Computed values

LAK gives Cs2PdS2 [Immm] a m_h* (harmonic average over directions) of 1.297 m₀.
r2SCAN predicts that Cd2Nb2O7 [C2/m] (on the lattice of Mg2Nb2O7) has a computed band gap of 3.49 eV.
LDA gives GaNiS8W4 [F-43m] a volume of 16.7 Å3/atom.
SCAN gives LiLuS2 [R-3m] (-4.5% biaxial strain in the (0001) plane) a m_h* (harmonic average over directions) of 0.522 m₀.
PBEsol+SOC predicts that CsCl-type cobalt monosilicide (-1% uniaxial strain along [111]) has an electronic density of states near the Fermi level (within about 0.2 eV) of 0.900 states/eV per atom, a maximum atom-resolved spin moment of 0.467 μ_B and a maximum magnitude of the site-projected orbital moment of 0.012 μ_B.
rev-vdW-DF2 predicts that Mo3WS12 [Cm] has a volume of 23.7 Å3/atom.
SevenNet-0 (machine-learned potential) predicts that Al6Cu3Pt [P3m1] has a volume of 15.3 Å3/atom.
PET-MAD-S 1.6+D3(BJ) (machine-learned potential) gives C3Ge2InNSi [Pm] a softest optical mode frequency at q = 0 (negative if unstable) of 127.6 1/cm.
HSE06 predicts that Na4ZnSb2 [R-3m] has a computed minimum direct band gap of 1.508 eV.
r2SCAN50 gives stannite-type Cu2HgSiTe4 (+2% uniaxial strain along [100], other dimensions held) a computed band gap of 2.87 eV.
OFR2 predicts that ordered Ba0.5Sr0.5Co2O4 [P-3] has a net spin moment of 0.00 μ_B/atom.
r2SCAN gives AuRuSc2 [Fm-3m] (on the lattice of Sc2RuPd) a computed band gap of 0.00 eV.